First-principles data

crystal, symmetry, system, functional, remark, calculated band gap [eV], expt.
Zn2CdSSe2, I-4m2, "(100) surface, film 6.0 angstroms in thickness", r2SCAN+D4, -, 2.1, -
IrTiHf2O8, Cmm2, "(010) surface, film 10.1 angstroms in thickness", HSE06 hybrid DFT, -, 0.0, -
ZrPbO3, R-3, -, HSE06 hybrid DFT, doubtful: it relaxed to a cell whose proportions differ from the given one's by over 8%, 4.0, -
W2SeTe3, P21/m, "sheet, 2 layers", HSE12s, -, 1.3, -
CuBaAs, Cmcm, -, vdW-DF, -, 0.0, -
CuMoTi, P4/nmm, "(100) surface, film 7.8 angstroms in thickness", r2SCAN meta-GGA, -, 0.0, -
AuBa2P, Fm-3m, "(110) surface, film 13.8 angstroms in thickness", HSE06 hybrid DFT, -, 0.9, -
NaPdTl2F6, I4/mmm, -, DFT (PBEsol), -, 0.0, -
ordered AlAs0.4Sb0.6, Cm, "(010) surface, film 6.3 angstroms in thickness", HSE12s, -, 0.6, -
TcAg2I6, R-3, -, HSE06 hybrid DFT, -, 0.0, -
Zr2Hf, P6/mmm, "(10-10) surface, film 12.9 angstroms in thickness", HSE06 hybrid DFT, -, 0.0, "bulk Zr2Hf (phase not stated): band gap 0 eV (a metal, no gap)"
GaHf2C, R-3m, "(11-20) surface, film 6.5 angstroms in thickness", HSE06 hybrid DFT, -, 0.0, -
InKI3, R3, -, HISS+SOC, -, 1.5, -
P2S3, Pnma, -, HSEsol, -, 1.3, -
Ni2FeNb, I4/mmm, "(100) surface, film 3.6 angstroms in thickness", HSE06 hybrid DFT, -, 0.0, -
Pt2Rh5, I4/mmm, "(001) surface, film 13.4 angstroms in thickness", HSE06 hybrid DFT, -, 0.0, -
SnAs, I4mm, -, r2SCAN meta-GGA, -, 0.0, -
ordered Sr0.75Ca0.25O3, C2, -, DFT (PBEsol), -, 2.4, -
ordered Ba0.5Sr0.5TiO3, R3m, -, r2SCAN meta-GGA, -, 2.6, "Ba0.5Sr0.5TiO3 (alloy, Pm-3m): optical gap 3.05 eV (film, spin-coated at 5500 rpm on Si(100), annealed 850 C, reflectance Tauc plot)"
SnAuAg3, Cm, -, r2SCAN meta-GGA, -, 0.0, -
MoPt, Pmma, "(110) surface, 8.1 Å film", HSEsol, -, 0.0, -
Fe6Mn2Co, R-3, -, PBEsol+SOC, -, 0.0, -
Al3AuRh2Zr3, P-62m, "(10-10) surface, film 12.5 angstroms in thickness", DFT (PBEsol), -, 0.0, -
Sn2AgNi3Sb, Cm, "(010) surface, film 10.3 angstroms in thickness", HSE06 hybrid DFT, -, 0.0, -